Computed values

compound, space group, method, result
triclinic Cs4P6S18Th2, "P-1, No. 2", r2SCAN with spin–orbit coupling, spin-orbit-induced spin splitting in the valence band 0.00 meV; valence-band spin-splitting constant 0.00 eV Å; spin splitting of the conduction band 0.00 meV; CB spin-splitting coefficient α 0.00 eV Å
tetragonal ordered Ba0.875Sr0.125TiO3, "I4mm, No. 107", DFT (r2SCAN), zz component of the Sr electric-field-gradient tensor in its principal axis system 0.35 ×10²¹ V/m²; (Vxx − Vyy)/Vzz at the Sr site 0.00; absolute value of the nuclear quadrupole coupling constant of strontium 2.60 MHz; maximum strontium nuclear quadrupole resonance (NQR) frequency 0.433 MHz
tetragonal B2Cr5P, "I4/mcm, No. 140", DFT (r2SCAN), interband ε2 at 0.5 eV 72; interband ε2 at 0.75 eV 51; interband ε2 at 1 eV 44; interband ε2 at 1.25 eV 33; interband ε2 at 1.5 eV 32; interband ε2 at 2 eV 24
FeAu2, C2/m, DFT (r2SCAN), abs(m_spin) on Fe (SOC) 3.14 Bohr magnetons